First-principles data

AgBiSCl2 [Cmcm]; r²SCAN+D3(BJ); calculated largest Eg near the Fermi energy: 1.321 eV; calculated occupied-unoccupied gap: 1.321 eV
orthorhombic MgSiN2, O_N center (site 1 of 2), 1 out of 16; LAK; calculated largest Eg near the Fermi energy: 4.752 eV; calculated occupied-unoccupied gap: 0.000 eV [experiment: undoped MgSiN2 (Pna21): band gap = 5.6 eV (X-ray emission and absorption)]